formula	space group	system	theory	remark	result
La$_{2}$NiAu$_{2}$	C2/m	-	PET-OMat-S (machine-learned potential)	without LO-TO splitting	highest-frequency Γ mode without LO–TO splitting 164 cm-1
ordered In$_{0.2}$Al$_{0.8}$Sb	I$\bar{4}$	(100) face, 14.8 Å thick film	HISS+SOC	-	ionization potential (IP) 5.05 eV
LaNiSiN	P4/nmm	-	r2SCAN	-	lattice constant a 3.829 Å; cell parameter along the c axis 8.320 Å
Ru$_{4}$RhAl$_{5}$	-	slab cut parallel to the (110) plane, approximately 9 Å thick, {310} in cubic notation, with gallium replacing the outermost aluminum	r2SCAN	-	DOS within ~0.2 eV of E$_{F}$ 0.774 states/eV per atom